Calculated properties

Calculations on the gas-phase reaction V(NtBu)Et3 → V(NtBu)Et2 + Et with ωB97M-V//PBE0-D3(BJ) yield a bond dissociation enthalpy at 298 K of 204.7 kJ mol⁻¹, a Gibbs free energy of reaction at 298 K and 1 bar of 152 kJ mol⁻¹, a Gibbs free energy of reaction at 500 K and 1 bar of 114 kJ mol⁻¹ and a Gibbs free energy of reaction at 700 K and 1 bar of 76 kJ mol⁻¹.

Calculations on the gas-phase reaction WCp(CO)2(NO) → WCp(CO)2 + NO with r2SCAN-D4//PBE0-D3(BJ) (remark: not checked against measurements; a ground state's spin is unsure) yield a bond dissociation enthalpy at 298 K of 426.6 kJ mol⁻¹.